First-principles data

When a single oxygen vacancy with 2 extra H near the amorphous SiO2/amorphous InGaZnO4 heterointerface (model 2) (1.2 angstroms inside the InGaZnO4 (amorphous) from interface 1) is calculated with HSE06 hybrid DFT (remark: one site in one model; the defect moves or rebonds away from this site; a nearby site is lower; a lower structure may be missing; the passivant doesn't stay bonded at the defect; includes a wider rearrangement of the stack; not checked against measurements), the binding energy (positive if bound) relative to 2 free H atoms (charge +2 before and after) is 4.40 eV.